1. Ti3CoPd2Ge3 (Amm2): PBE calculated band-gap energy 0.0 eV
2. SbBr4 (Cmmm): PBE+D3(BJ) calculated band-gap energy 0.0 eV